Crystal, Symmetry, Functional, Remark, Hole effective mass mh* harmonically averaged over directions [m_0]
Cs2NaTa3O9, P-3m1, GGA-PBEsol, doubtful, 1.451